First-principles data

[r2SCAN meta-GGA] Zr3PbO7 (No. 11), nitrogen-for-oxygen substitution (site 6 of 7), substituted fraction x = 1/28: total spin magnetic moment of the cell = 1 μ_B, largest on-site spin moment = 0.119 μ_B
[PBEsol+SOC] tetragonal spinel GeCu2O4, gallium-for-germanium substitution, substituted fraction x = 1/4 (remark: doubtful): total spin magnetic moment of the cell = 0.002 μ_B, largest on-site spin moment = 0.459 μ_B, largest single-atom μ_orb (magnitude) = 0.028 μ_B